Simulation summary

- VNbO4 (space group Cmmm), uniaxially strained by +1% along [010]: PBE total magnetic moment per atom 0.31 μB/atom
- La2ScAlO6 (space group P4/mmm), P = 4 GPa: r2SCAN directionally averaged hole effective mass (harmonic mean) 0.759 m_e
- TaMo4CN4 (space group P-6m2): PBE crystallographic density D_x 10.15 g/cm³, average nearest-neighbor distance 2.189 Å, a 2.899 Å, lattice parameter c 14.22 Å, avg. NN distance at the Mo site (6 neighbors) 2.194 Å
- Mn5FeSn2 (space group Amm2), P = 15 GPa: PBEsol maximum local spin moment 1.533 Bohr magnetons
- NbWS3Se (space group C2/m), (100) in-plane biaxial strain of +1.5%: PBE+D3(BJ) atomic volume 19.2 Å³ per atom
- InAlO3 (space group R32): HSE06@PBE calculated VBM–CBM gap 4.17 eV
- Ga2B2N3P (space group Pmm2), P = 2 GPa: LDA calculated lowest direct band-gap energy E_dir 1.783 eV
- CdNi4O7 (space group C2/c): r2SCAN maximum local spin moment 1.750 Bohr magnetons